DFT results

## yttrium magnesium silicide (YMgSi2) [Pnma]
r2SCAN results
imaginary part of the interband dielectric function at 0.5 eV: 36
imaginary part of the interband dielectric function at 0.75 eV: 37
imaginary part of the interband dielectric function at 1 eV: 33
imaginary part of the interband dielectric function at 1.25 eV: 27
imaginary part of the interband dielectric function at 1.5 eV: 23
imaginary part of the interband dielectric function at 2 eV: 20

## VIr [Cmmm]
r2SCAN results
imaginary part of the interband dielectric function at 3 eV: 34
imaginary part of the interband dielectric function at 5 eV: 12